Ba2InNpS6 [P21/c] was studied in r2SCAN+rVV10, where its sizes of spin moments (with spin-orbit coupling, Np) equals 2.13 μB and its net spin moment (with spin-orbit coupling) equals 1.89 μB per formula unit.

BaAg2OsCl8 [P-1] was studied in r2SCAN+rVV10, where its sizes of spin moments (with spin-orbit coupling, Os) equals 1.00 μB.

RbCuPuBr6 [C2/c] was studied in r2SCAN+U+rVV10, where its sizes of spin moments (with spin-orbit coupling, Cu) equals 0.10 μB, its sizes of spin moments (with spin-orbit coupling, Pu) equals 3.96 μB and its net spin moment (with spin-orbit coupling) equals 3.85 μB per formula unit.

Within r2SCAN, MgCr2Ir3 [P4/mmm] is found to have a sizes of spin moments (with spin-orbit coupling, Cr) of 2.49 μB.

Ca3Mn2CmO8 [P4mm] was studied in r2SCAN+U, where its sizes of spin moments (with spin-orbit coupling, Cm) equals 6.06 μB and its net spin moment (with spin-orbit coupling) equals 0.17 μB per formula unit.

NbCr2Pt8 [Immm] was studied in r2SCAN, where its sizes of spin moments (with spin-orbit coupling, Cr) equals 2.98 μB.

Within r2SCAN+U, CuHg2NiF8 [P-1] is found to have a sizes of spin moments (with spin-orbit coupling, Cu) of 0.75 μB and a sizes of spin moments (with spin-orbit coupling, Ni) of 1.73 μB.

NpP2O7 [Pa-3] was studied in r2SCAN, where its sizes of spin moments (with spin-orbit coupling, Np) equals 2.47 μB and its net spin moment (with spin-orbit coupling) equals 2.87 μB per formula unit.

Cs2K3PuO6 [C2/m] was studied in r2SCAN, where its sizes of spin moments (with spin-orbit coupling, Pu) equals 1.10 μB and its net spin moment (with spin-orbit coupling) equals 0.96 μB per formula unit.

RbEu2I5 [P21/c] was studied in r2SCAN+rVV10, where its sizes of spin moments (with spin-orbit coupling, Eu) equals 6.92 μB and its net spin moment (with spin-orbit coupling) equals 13.96 μB per formula unit.

Ti2Mn2Ir2ZnAl [P-4m2] was studied in r2SCAN, where its sizes of spin moments (with spin-orbit coupling, Mn) equals 3.65 μB.

Within r2SCAN+U, BiFeVO5 [P-1] is found to have a sizes of spin moments (with spin-orbit coupling, Fe) of 3.42 μB.

Within r2SCAN, HfZrCoCu [F-43m] is found to have a sizes of spin moments (with spin-orbit coupling, Hf) of 0.24 μB, a sizes of spin moments (with spin-orbit coupling, Zr) of 0.27 μB, a sizes of spin moments (with spin-orbit coupling, Co) of 1.52 μB and a net spin moment (with spin-orbit coupling) of 0.41 μB per formula unit.

LaY2Sb [Cmcm] was studied in r2SCAN+rVV10, where its sizes of spin moments (with spin-orbit coupling, La) equals 0.22 μB, its sizes of spin moments (with spin-orbit coupling, Y) equals 0.27 μB and its net spin moment (with spin-orbit coupling) equals 1.87 μB per formula unit.

Within r2SCAN, Ba2LuOsO6 [Fm-3m] is found to have a sizes of spin moments (with spin-orbit coupling, Os) of 1.28 μB.

Within r2SCAN, FeRh4Ir4 [I4/mmm] is found to have a sizes of spin moments (with spin-orbit coupling, Fe) of 3.11 μB, a sizes of spin moments (with spin-orbit coupling, Ir) of 0.16 μB and a net spin moment (with spin-orbit coupling) of 2.16 μB per formula unit.